Calculated properties

| Compound | Symmetry | System | Functional | Average DOS within approximately ±0.4 eV of the Fermi level [states/eV per atom] |
|---|---|---|---|---|
| Sn4S5 | #87 | point defect V_S× (5-fold site), supercell size: 36 atoms | PBEsol | 0.336 |